Computed values

Li3PS4 in Pmn21 by r2SCAN => rms displacement at 298 K (Li, a) 0.156 Å, rms displacement at 298 K (Li, b) 0.156 Å, rms displacement at 298 K (Li, c) 0.162 Å, rms displacement at 298 K (P, a) 0.108 Å, rms displacement at 298 K (P, b) 0.105 Å, rms displacement at 298 K (P, c) 0.107 Å
N6 Si2 Sr5 in C2/c by r2SCAN => rms displacement at 298 K (N, a) 0.096 Å, rms displacement at 298 K (N, b) 0.093 Å, rms displacement at 298 K (N, c) 0.082 Å
F6 Ga1 Mo1 in R-3 by r2SCAN+U => rms displacement at 298 K (Ga, c) 0.072 Å, rms displacement at 298 K (Ga, perpendicular to c) 0.076 Å, rms displacement at 298 K (Mo, c) 0.070 Å, rms displacement at 298 K (Mo, perpendicular to c) 0.073 Å, rms displacement at 298 K (F, c) 0.109 Å, rms displacement at 298 K (F, perpendicular to c) 0.103 Å
Co1 F6 Na1 Rb2 in Immm by r2SCAN+U => rms displacement at 298 K (Rb, a) 0.122 Å, rms displacement at 298 K (Rb, b) 0.122 Å, rms displacement at 298 K (Rb, c) 0.116 Å, rms displacement at 298 K (Na, a) 0.105 Å, rms displacement at 298 K (Na, b) 0.104 Å, rms displacement at 298 K (Na, c) 0.103 Å
B2 Ba2 Ca1 S6 in C2/m by r2SCAN => rms displacement at 298 K (Ba, a) 0.103 Å, rms displacement at 298 K (Ba, b) 0.126 Å, rms displacement at 298 K (Ba, c) 0.129 Å, rms displacement at 298 K (Ca, a) 0.104 Å, rms displacement at 298 K (Ca, b) 0.114 Å, rms displacement at 298 K (Ca, c) 0.117 Å
As1 F3 Ga1 H2 O4 Rb1 in C2/c by r2SCAN => rms displacement at 298 K (Rb, a) 0.120 Å, rms displacement at 298 K (Rb, b) 0.163 Å, rms displacement at 298 K (Rb, c) 0.165 Å, rms displacement at 298 K (Ga, a) 0.085 Å, rms displacement at 298 K (Ga, b) 0.115 Å, rms displacement at 298 K (Ga, c) 0.085 Å
Ca1 F3 K1 in Pnma by r2SCAN => rms displacement at 298 K (F, a) 0.148 Å, rms displacement at 298 K (F, b) 0.154 Å, rms displacement at 298 K (F, c) 0.146 Å
Cu2InAlTe4 in I-42m by r2SCAN+rVV10 => rms displacement at 298 K (Te, c) 0.102 Å, rms displacement at 298 K (Te, perpendicular to c) 0.107 Å
Cu1 Ga1 Se1 Te1 in Cc by r2SCAN+rVV10 => rms displacement at 298 K (Cu, a) 0.124 Å, rms displacement at 298 K (Cu, b) 0.126 Å, rms displacement at 298 K (Cu, c) 0.123 Å, rms displacement at 298 K (Ga, a) 0.103 Å, rms displacement at 298 K (Ga, b) 0.105 Å, rms displacement at 298 K (Ga, c) 0.102 Å
chalcopyrite CuFeS2 by r2SCAN => rms displacement at 298 K (Cu, c) 0.122 Å, rms displacement at 298 K (Cu, perpendicular to c) 0.122 Å, rms displacement at 298 K (Fe, c) 0.099 Å, rms displacement at 298 K (Fe, perpendicular to c) 0.099 Å, rms displacement at 298 K (S, c) 0.101 Å, rms displacement at 298 K (S, perpendicular to c) 0.099 Å
F1 Ho1 O3 Se1 in P21/c by r2SCAN => rms displacement at 298 K (O, a) 0.081 Å, rms displacement at 298 K (O, b) 0.098 Å, rms displacement at 298 K (O, c) 0.108 Å, rms displacement at 298 K (F, a) 0.134 Å, rms displacement at 298 K (F, b) 0.089 Å, rms displacement at 298 K (F, c) 0.081 Å
olivine-type NaLuSiO4 by r2SCAN => rms displacement at 298 K (Na, a) 0.110 Å, rms displacement at 298 K (Na, b) 0.102 Å, rms displacement at 298 K (Na, c) 0.096 Å, rms displacement at 298 K (Lu, a) 0.061 Å, rms displacement at 298 K (Lu, b) 0.065 Å, rms displacement at 298 K (Lu, c) 0.066 Å
Ga2 Mg2 S3 Se2 in P-3m1 by r2SCAN+rVV10 => rms displacement at 298 K (Mg, c) 0.110 Å, rms displacement at 298 K (Mg, perpendicular to c) 0.106 Å, rms displacement at 298 K (Ga, c) 0.099 Å, rms displacement at 298 K (Ga, perpendicular to c) 0.096 Å, rms displacement at 298 K (Se, c) 0.099 Å, rms displacement at 298 K (Se, perpendicular to c) 0.090 Å
stillwellite-type LaGeBO5 in P31 by r2SCAN => rms displacement at 298 K (La, c) 0.071 Å, rms displacement at 298 K (La, perpendicular to c) 0.072 Å, rms displacement at 298 K (Ge, c) 0.058 Å, rms displacement at 298 K (Ge, perpendicular to c) 0.067 Å, rms displacement at 298 K (B, c) 0.066 Å, rms displacement at 298 K (B, perpendicular to c) 0.072 Å
As2 O6 Zn3 in Pbam by r2SCAN => rms displacement at 298 K (Zn, a) 0.119 Å, rms displacement at 298 K (Zn, b) 0.102 Å, rms displacement at 298 K (Zn, c) 0.102 Å, rms displacement at 298 K (As, a) 0.107 Å, rms displacement at 298 K (As, b) 0.100 Å, rms displacement at 298 K (As, c) 0.101 Å
CaTeO4 in Pbcn by r2SCAN => rms displacement at 298 K (Ca, a) 0.083 Å, rms displacement at 298 K (Ca, b) 0.079 Å, rms displacement at 298 K (Ca, c) 0.099 Å, rms displacement at 298 K (Te, a) 0.075 Å, rms displacement at 298 K (Te, b) 0.066 Å, rms displacement at 298 K (Te, c) 0.059 Å
Ho2CuGe4O12 in P-1 by r2SCAN => rms displacement at 298 K (Ge, a) 0.076 Å, rms displacement at 298 K (Ge, b) 0.076 Å, rms displacement at 298 K (Ge, c) 0.077 Å, rms displacement at 298 K (O, a) 0.104 Å, rms displacement at 298 K (O, b) 0.105 Å, rms displacement at 298 K (O, c) 0.099 Å
Br6 Na3 Sc1 in P-31c by r2SCAN+rVV10 => rms displacement at 298 K (Na, c) 0.183 Å, rms displacement at 298 K (Na, perpendicular to c) 0.177 Å, rms displacement at 298 K (Sc, c) 0.145 Å, rms displacement at 298 K (Sc, perpendicular to c) 0.147 Å, rms displacement at 298 K (Br, c) 0.172 Å, rms displacement at 298 K (Br, perpendicular to c) 0.173 Å
Cu2BeSiSe4 in I-42m by r2SCAN => rms displacement at 298 K (Se, c) 0.087 Å, rms displacement at 298 K (Se, perpendicular to c) 0.089 Å
C10H8CdN2O2S2 in P21/c by r2SCAN+rVV10 => rms displacement at 298 K (O, a) 0.125 Å, rms displacement at 298 K (O, b) 0.151 Å, rms displacement at 298 K (O, c) 0.148 Å, rms displacement at 298 K (S, a) 0.141 Å, rms displacement at 298 K (S, b) 0.151 Å, rms displacement at 298 K (S, c) 0.144 Å
Ca3BCNCl2 in Pnma by r2SCAN => rms displacement at 298 K (Ca, a) 0.096 Å, rms displacement at 298 K (Ca, b) 0.094 Å, rms displacement at 298 K (Ca, c) 0.099 Å, rms displacement at 298 K (B, a) 0.090 Å, rms displacement at 298 K (B, b) 0.085 Å, rms displacement at 298 K (B, c) 0.088 Å
Ca2HfWO6 in P21/c by r2SCAN+U => rms displacement at 298 K (Ca, a) 0.083 Å, rms displacement at 298 K (Ca, b) 0.079 Å, rms displacement at 298 K (Ca, c) 0.089 Å, rms displacement at 298 K (Hf, a) 0.058 Å, rms displacement at 298 K (Hf, b) 0.054 Å, rms displacement at 298 K (Hf, c) 0.058 Å
Ac2 Na1 Te4 Tl1 in P2/m by r2SCAN+rVV10 => rms displacement at 298 K (Na, a) 0.209 Å, rms displacement at 298 K (Na, b) 0.202 Å, rms displacement at 298 K (Na, c) 0.190 Å, rms displacement at 298 K (Tl, a) 0.148 Å, rms displacement at 298 K (Tl, b) 0.147 Å, rms displacement at 298 K (Tl, c) 0.138 Å
I1 Na1 O3 in Pnma by r2SCAN => rms displacement at 298 K (O, a) 0.130 Å, rms displacement at 298 K (O, b) 0.137 Å, rms displacement at 298 K (O, c) 0.118 Å
Ga1 Na3 P4 Sr3 in P63mc by r2SCAN+rVV10 => rms displacement at 298 K (Na, c) 0.168 Å, rms displacement at 298 K (Na, perpendicular to c) 0.146 Å, rms displacement at 298 K (Sr, c) 0.097 Å, rms displacement at 298 K (Sr, perpendicular to c) 0.107 Å, rms displacement at 298 K (Ga, c) 0.098 Å, rms displacement at 298 K (Ga, perpendicular to c) 0.088 Å
ABW-type LiZnAsO4·H2O by r2SCAN => rms displacement at 298 K (H, a) 0.233 Å, rms displacement at 298 K (H, b) 0.247 Å, rms displacement at 298 K (H, c) 0.356 Å, rms displacement at 298 K (As, a) 0.094 Å, rms displacement at 298 K (As, b) 0.094 Å, rms displacement at 298 K (As, c) 0.090 Å
B2 In1 Mn1 O6 in P-1 by r2SCAN+U => rms displacement at 298 K (Mn, a) 0.056 Å, rms displacement at 298 K (Mn, b) 0.060 Å, rms displacement at 298 K (Mn, c) 0.061 Å, rms displacement at 298 K (In, a) 0.063 Å, rms displacement at 298 K (In, b) 0.063 Å, rms displacement at 298 K (In, c) 0.066 Å
NaMg2(SO3)2(OH)·H2O in P-1 by r2SCAN+rVV10 => rms displacement at 298 K (Na, a) 0.188 Å, rms displacement at 298 K (Na, b) 0.157 Å, rms displacement at 298 K (Na, c) 0.109 Å, rms displacement at 298 K (Mg, a) 0.080 Å, rms displacement at 298 K (Mg, b) 0.099 Å, rms displacement at 298 K (Mg, c) 0.088 Å
Ag1 In1 Te4 Zn2 in I-42m by r2SCAN+rVV10 => rms displacement at 298 K (Te, c) 0.118 Å, rms displacement at 298 K (Te, perpendicular to c) 0.117 Å
Mn1 Na5 O4 in Pmn21 by r2SCAN+U => rms displacement at 298 K (Na, a) 0.122 Å, rms displacement at 298 K (Na, b) 0.115 Å, rms displacement at 298 K (Na, c) 0.121 Å, rms displacement at 298 K (Mn, a) 0.074 Å, rms displacement at 298 K (Mn, b) 0.084 Å, rms displacement at 298 K (Mn, c) 0.087 Å
K3 Np1 O4 in P2/c by r2SCAN => rms displacement at 298 K (K, a) 0.141 Å, rms displacement at 298 K (K, b) 0.152 Å, rms displacement at 298 K (K, c) 0.154 Å, rms displacement at 298 K (Np, a) 0.085 Å, rms displacement at 298 K (Np, b) 0.080 Å, rms displacement at 298 K (Np, c) 0.072 Å
F5 Mn1 Rb2 in P4/mmm by r2SCAN+U => rms displacement at 298 K (Rb, c) 0.137 Å, rms displacement at 298 K (Rb, perpendicular to c) 0.172 Å, rms displacement at 298 K (Mn, c) 0.088 Å, rms displacement at 298 K (Mn, perpendicular to c) 0.119 Å, rms displacement at 298 K (F, c) 0.154 Å, rms displacement at 298 K (F, perpendicular to c) 0.159 Å